Simulation summary

| Compound | Space group | Theory | Result |
|---|---|---|---|
| CoP3 | Im-3 | r2SCAN | real part of the dielectric function at 633 nm 25; imaginary part of the relative permittivity at 633 nm 4.0 |
| double perovskite AgKCs₂F₆ | - | HSE06 | calculated band gap Eg 3.09 eV |
| hexagonal TlAs₄O₆I | #191 | r2SCAN+rVV10 | average Bader volume per Tl atom 28.9 Å³; average Bader volume per As atom 15.6 Å³; average Bader volume per O atom 14.6 Å³; average Bader volume per I atom 42.0 Å³ |
| monoclinic PdRh₆Fe₂ | #12 | r2SCAN with spin–orbit coupling | magnetocrystalline anisotropy constant 0.75 MJ/m³; E_MAE 0.29 meV per magnetic atom |